Computed values

H_i near HfO2/Ga-terminated GaAs(001), 4.4 Å into the amorphous HfO2 from interface 2, the lower cation-terminated (001) face of GaAs against HfO2, bonded to 1 O at charge +1, bonded to 2 Hf at charge -1
functional: HSE06 hybrid DFT
remark: one site in one model; shallow levels aren't counted; includes a wider rearrangement of the stack
charge state stable throughout the band gap of GaAs: 1 e

H_i near Al2O3/As-terminated GaAs(001), 3.5 Å into the amorphous Al2O3 from interface 2, the lower As-terminated (001) face of GaAs against Al2O3, bonded to 1 O at charge +1, bonded to 1 Al at charge -1
functional: HSE06 hybrid DFT
remark: one site in one model; shallow levels aren't counted
charge state stable throughout the band gap of GaAs: -1 e